compound; space group; system; method; remark; result
NiAl2GeO6; R3, No. 146; -; r2SCAN+U; the magnetic order is undecided; net magnetization 0.20 μ_B/atom
MgScTiS4; Imma, No. 74; -; r2SCAN; -; ΔEf -1.81 eV atom⁻¹
Cs5Ge2TeS6(110) surface; P-1, No. 2; -; r2SCAN; -; surface energy σ 0.16 J/m^2
Pt2NiIn; P4/mmm; -; r2SCAN; -; "mass density 15.47 g/cm³; energy relative to competing phases 65 meV/atom; cohesive energy 4.94 eV atom⁻¹; density of states at the Fermi level 0.64 per eV per atom"
AgScMoO5; Cccm; -; r2SCAN; -; "mass density 4.05 g/cm³; energy relative to competing phases 45 meV/atom; cohesive energy 5.63 eV atom⁻¹"
Zr3PtB3; P1, No. 1; -; r2SCAN; -; ΔEf -0.97 eV atom⁻¹
SrCaSc2O5; P2_1/m, No. 11; -; r2SCAN; -; ΔEf -3.51 eV atom⁻¹
LiNi3O4; Cmmm, No. 65; -; HSE06; -; "computed smallest direct gap 2.12 eV; mass density 5.86 g/cm³; energy relative to competing phases 15 meV/atom"
BiPtO4; R-3; -; r2SCAN+rVV10; the magnetic order is undecided; net magnetization 0.01 μ_B/atom
Ba6Ni3Sc2IrO18; R-3m, No. 166; -; r2SCAN+U; -; ΔEf -2.40 eV atom⁻¹
ZnAuF3; Pmmm, No. 47; -; r2SCAN; -; ΔEf -1.73 eV atom⁻¹
Cu25Al7; Fm-3m; -; r2SCAN; -; "modulus of elasticity in shear 36.9 GPa; elastic modulus 103 GPa"
Cu2ZnO4; Fd-3m, No. 227; start: HSE06; G0W0@HSE06; -; "HSE06+G0W0 band gap 2.26 eV; G0W0/HSE06 lowest spin-allowed direct bandgap 2.74 eV; energy separation between spin-up and spin-down conduction band minima from one-shot GW on HSE06 2.82 eV; splitting between majority- and minority-spin valence band edges in HSE06-based G0W0 0.00 eV"
Ca2Cu2Te3; R-3m, No. 166; -; HSE06; -; net magnetization 0.00 μ_B/atom
GaSb3O6; P2_1/c, No. 14; -; r2SCAN+rVV10; -; ΔEf -1.61 eV atom⁻¹
Zr7C2; R3m, No. 160; -; r2SCAN; -; ΔEf -0.47 eV atom⁻¹
WNiRu; Ama2, No. 40; -; r2SCAN; -; net magnetization 0.00 μ_B/atom
HfMo3O6; R-3, No. 148; -; r2SCAN; -; average volume per atom 13.3 Å^3/atom
CoPtGa2Te6; Pm, No. 6; -; r2SCAN+rVV10; -; computed band-gap energy 0.00 eV
CaIr5Si3; Pnma, No. 62; -; r2SCAN; -; ΔEf -0.78 eV atom⁻¹
RbLi6Ni2N3; R-3m, No. 166; -; r2SCAN; -; average volume per atom 11.9 Å^3/atom
Ti3CrC; C2; -; r2SCAN; -; "mass density 4.89 g/cm³; energy relative to competing phases 57 meV/atom; cohesive energy 5.42 eV atom⁻¹; density of states at the Fermi level 0.60 per eV per atom"
Re4OsC; Pmm2, No. 25; compare: mixture; PBEsol; -; "V0 (PBEsol) 12.88 Å^3/atom; E_form at the PBEsol level -0.072 eV atom⁻¹"
Y2PtO5; C2/c; -; r2SCAN; -; average volume per atom 14.8 Å^3/atom
TiNb4Te2Se6; P6_3/mmc, No. 194; -; PBEsol; -; average volume per atom 20.7 Å^3/atom
Cs9(CN)2I7; P-3, No. 147; -; r2SCAN; -; "mass density 4.18 g/cm³; cohesive energy 3.33 eV atom⁻¹"
Nb2V3Ge; R-3m, No. 166; -; PBEsol; -; compression modulus 197 GPa
Sc2BeC2; I4/mmm, No. 139; -; r2SCAN+rVV10; -; "mass density 3.24 g/cm³; energy relative to competing phases 76 meV/atom; cohesive energy 6.06 eV atom⁻¹; density of states at the Fermi level 0.31 per eV per atom"
PdNbO4; P21/c; -; r2SCAN; -; average volume per atom 11.6 Å^3/atom
NaFe6P4; P-6m2; -; r2SCAN; -; "mass density 5.86 g/cm³; cohesive energy 4.18 eV atom⁻¹; density of states at the Fermi level 0.487 per eV per atom"
rocksalt magnesium monoxide; -; -; r2SCAN+U; -; net magnetization 0.00 μ_B/atom
VMoF8; P2_1/c, No. 14; -; r2SCAN+U+rVV10; -; "mass density 3.57 g/cm³; energy relative to competing phases 6 meV/atom"